Within transition-state theory on r2SCAN+rVV10, the reaction O-SiMe3* + H2O → O-H* + SiMe3(OH) (inhibitor's displacement; following O-H* + SiMe3(NMe2) → O-SiMe3* + HNMe2; the grafted Si is bonded to one O of the surface) on hydroxylated α-cristobalite SiO2(101) with 4.9 single silanols per nm² (1.63 nm² cell) (remark: not checked against measurements) is found to have a base-10 logarithm of the rate constant (s⁻¹) at 300 °C, with the adsorbed state as the initial state of -2.6 and a base-10 logarithm of the rate constant (s⁻¹) at 400 °C, with the adsorbed state as the initial state of -0.5.

An In atom (bonded to 5 O; 3.95 Å from the defect) at interstitial H (charge +1; as a hydroxyl; nearest metals Ga at 2.3 Å, Ga at 2.3 Å, Zn at 2.5 Å, In at 2.9 Å and In at 3.0 Å) in low-density amorphous InGaZnO4 (5.53 g/cm³) was studied in r²SCAN (remark: such values missed their lab check, which had only other elements; a learned potential made the glass; includes a lasting rearrangement of the glass), where its QCC C_Q for In-115 equals 137 MHz and its electric field gradient asymmetry parameter equals 0.68.

The reaction SiMe2(C2H4CF3)(NMe2) → SiMe2(C2H4CF3)* + NMe2* (SiMe2(C2H4CF3)(NMe2) = (dimethylamino)dimethyl(3,3,3-trifluoropropyl)silane) on clean Ru(0001) surface (1.01 nm² cell) was studied in r2SCAN+rVV10 (remark: crowded by its periodic images), where its dTS(Si–N) of the bond cleaved in the reaction equals 1.97 Å and its lower limit of the transition-state imaginary frequency equals 80 cm⁻¹.

Within transition-state theory on HSE06-D3(BJ)//r2SCAN+rVV10, H2O adsorbed on a full inhibitor layer of benzenethiol (bound by PhSH + OH* → C6H5S* + H2O; 4.2 per nm²) on non-crystalline HfO2 with 6.7 surface OH groups per square nanometer (1.19 nm² cell, gas at 10 Pa) (remark: r2SCAN+rVV10 missed its lab check on layers' densities and losses; one patch of a glass that a learned potential made) is found to have a log₁₀ of the equilibrium fractional surface coverage of the undissociated molecule at 250 °C, reactions excluded of -3.2.

A surface Cl atom (bonded to Si; level with the adsorbate-free surface's top heavy atom; one of 2 alike) beside reacted GaEt3 (split into C4H10ClGa (with Cl from the slab, with no bond to the surface) and C2H5 (on Si)) on dimerized Si(100) (2×1) with a monolayer of Cl, one on each dimer atom (coverage 0.85 per nm²) was studied in HSE06 ΔSCF on r2SCAN+rVV10 geometries (remark: its lab check passed, but had no case like this; other products may be lower), where its EB(Cl 2p3/2) (adsorbate-free surface E_vac = 0, calibrated to one experimental line) equals 204.55 eV.